Simulation summary

1. TaCo2 in Cmmm: DFT-PBEsol E_form -0.3 eV atom⁻¹
2. Ta2VMn in No. 123: RPA@r²SCAN E_form -0.1 eV atom⁻¹
3. MgHgS2 in No. 122: DFT (r2SCAN) E_form -0.9 eV atom⁻¹
4. HfZrNi2Si2Ge2 in No. 6, 2 + 2 superlattice: DFT (r2SCAN) E_form -0.6 eV atom⁻¹
5. MgMnSe2 in P4/mmm, 1 + 1 superlattice: DFT (r2SCAN) (remark: not the ground state) E_form -1.2 eV atom⁻¹
6. Ba2Au2GaSn in P21/c, 2 + 2 superlattice: PET-MAD-S 1.6 (machine-learned potential) E_form -0.7 eV atom⁻¹
7. CrPt in P4/mmm: RPA@PBEsol (remark: doubtful: it includes the strain energy of another functional's geometry) E_form -0.2 eV atom⁻¹
8. RbAlAs in No. 12: DFT (r2SCAN) E_form -0.6 eV atom⁻¹